crystal  space group  system  functional  remark  result
Zr5Se4(110) surface  #87  21.9 Å film  BEEF-vdW  -  E_vac − E_F 3.7 eV
V2Au3  P4/nmm  (110) surface, 4.6 Å film  PBEsol+DMFT  not the ground state  largest lasting magnetic moment of any d shell in the paramagnetic regime 2.797 μ_B; max. instantaneous d moment 3.101 μ_B
ordered InP0.8Sb0.2  #8  Sb_In^0 defect (site 4 of 5), 30-atom cell  r2SCAN meta-GGA  -  average outward relaxation of the first-neighbor shell around the defect 0.129 Å; greatest distance moved by any host atom 0.200 Å
Al2InTi3(110) surface  #123  4.0 Å film  DFT (PBEsol)  -  surface energy 1.7 J m-2
Co3Y2Ge  #166  Zr_Y defect, 1 in 8  MACE-MPA-0 (machine-learned potential)  -  energy of substitution -0.1 eV
Ir3NiB3  R-3  -  PET-OMat-S (machine-learned potential)  -  Hill-averaged shear modulus G_H 77.33 GPa; Hill-averaged Young's modulus 209.9 GPa; stiffness matrix element C11 372.3 GPa; stiffness matrix element C12 221.8 GPa; stiffness matrix element C13 184.4 GPa; stiffness matrix element C33 307.8 GPa
AuAgF6  P312  Cu substituting for Ag, 1 in 6  DFT (PBEsol)  -  energy of substitution -0.7 eV
ordered Sc0.375In0.375Ga0.25N  #10  V_Sc^0 defect (site 2 of 2), 32-atom cell  r²SCAN+D3(BJ)-ATM  doubtful: the moment doesn't fit the electron count, so bands are partly filled on this k-mesh  computed largest energy gap near the Fermi level 1.401 eV; computed HOMO-LUMO energy gap ΔE_HL 0.000 eV
NpNa4O5  #87  -  LDA+U  doubtful  computed largest energy gap near the Fermi level 2.701 eV
SnGeSe3  #14  two-dimensional crystal, 1 layer  r²SCAN+rVV10  -  cleaving energy 0.3 J m-2
Ti5Co3Al2  P4/mmm  (101) surface, 11.3 Å film  r2SCAN meta-GGA  doubtful  spin polarization near the Fermi level 30.39 %; highest spin magnetic moment among all atomic sites 1.480 μ_B
AlPd7Ge2(100) surface  #139  4.0 Å film  r²SCAN+D3(BJ)-ATM  -  surface energy 1.6 J m-2
TaCs2Br4I2  #139  -  DFT-LDA  -  density of states N(E) averaged over approximately E_F ± 0.4 eV 0.680 states/eV per atom
Zr3C2(11-20) surface  #166  9.9 Å film  r²SCAN+SOC  -  density of states N(E) averaged over approximately E_F ± 0.2 eV 0.636 states/eV per atom
Sc6Te3SeS2  C2/m  (010) surface, 17.4 Å film  HSE06 hybrid DFT  doubtful: it includes the strain energy of another functional's geometry  surface energy 1.0 J m-2
spinel GeCu2O4  -  Ga_Ge defect, 1 in 4  HSE06 hybrid DFT  doubtful: the run may have ended in a false, metastable or unconverged electronic or spin state  energy of substitution 1.8 eV
CuRuNb(110) surface  #107  9.1 Å film  HISS  -  computed band gap 0.0 eV
In2Pd(010) surface  #70  7.4 Å film  r2SCAN meta-GGA  -  density of states N(E) averaged over approximately E_F ± 0.2 eV 0.416 states/eV per atom
YBaNO(100) surface  #29  7.1 Å film  r2SCAN meta-GGA  -  surface energy 0.9 J m-2
monoclinic nickel tungstate(010) surface  -  5.6 Å film  PBEsol+DMFT  not the ground state  largest lasting magnetic moment of any d shell in the paramagnetic regime 1.878 μ_B; max. instantaneous d moment 1.914 μ_B
LaIn2ScO6  P1  -  HSE06 hybrid DFT  -  D_calc 6.054 g/cm3; average nearest-neighbour interatomic distance 2.138 Å; lattice constant a 6.467 Å; unit-cell edge length b 6.567 Å; lattice parameter c 6.587 Å; average distance from In to its 6 nearest neighbors 2.226 Å
PtRuTa2  #139  -  MACE-MPA-0 (machine-learned potential)  -  minimum optical phonon frequency ω_min at the Γ point (imaginary modes negative) 92.34 cm-1
Au2Ca3Sr4(010) surface  #12  6.2 Å film  PET-MAD-S 1.6 (machine-learned potential)  -  surface energy 0.5 J m-2
Zn4CsP3  #123  Ge_P defect (8-fold site), 1 in 12  r2SCAN meta-GGA  -  energy of substitution 1.2 eV